DFT results

[ωB97M-V/C-PCM//B3LYP-D4] the aqueous cleavage of the Si-N bond of Si(NH2)2F-NHSiH3 (a cluster model of silicon nitride) by water (helped by NH3), 3 further explicit waters, etchant at 1 mol/L, associative path (remark: this method missed its lab check; in ωB97M-V/SMD it lies below a neighboring minimum, so is no barrier from that side): relative Gibbs energy of TS2 (hydrogen transfer, 25 °C, separated reactants as zero) = 32.9 kJ/mol, Gibbs energy ΔG of transition state 3 (hydrogen transfer step) with respect to infinitely separated reactants at 25 °C = 4.4 kJ/mol
[PBE0-D3(BJ)/SMD//B3LYP-D4] aqueous Ge–Te oxidation reaction between H₂O₂ and the GeH₂(OH)–TeGeH₃ molecular cluster model of GeTe, explicit solvation by 3 extra waters, 1 molar etchant, oxidation in more than one elementary step (remark: this method missed its lab check; in ωB97M-V/SMD it lies below a neighboring minimum, so is no barrier from that side): ΔG‡ of TS2 (2 H transfers) measured from the separated reactants at 25 °C = -120.2 kJ/mol
[r²SCAN-D4/SMD//B3LYP-D4] Ge–H bond cleavage in the germanium cluster model Ge(GeH₃)₂(OH)-H by OH⁻ in aqueous solution, 3 additional explicit H₂O, etchant at 1 mol L⁻¹, associative reaction path (remark: this method missed its lab check; no saddle was found, so a constrained structure stands in for it): Gibbs free energy of TS2 (Ge–H bond cleavage) relative to the separated reactants at 25 °C = 93.5 kJ/mol
[ωB97M-V/SMD//B3LYP-D4] H₃PO₄-aided aqueous reaction of water with the SiO₂ model cluster Si(OSiH₃)(OH)₂-OSiH₃ that breaks the Si–O bond, 3 additional explicit H₂O, etchant at 1 mol L⁻¹, associative reaction path (remark: this method missed its lab check; in ωB97M-V/SMD it lies below a neighboring minimum, so is no barrier from that side): ΔG‡ of TS2 (2 H transfers) measured from the separated reactants at 25 °C = 83.6 kJ/mol, Gibbs free energy change from the isolated reactants to the third transition state (coupled Si-O cleavage and H transfer) at 25 °C = 85.4 kJ/mol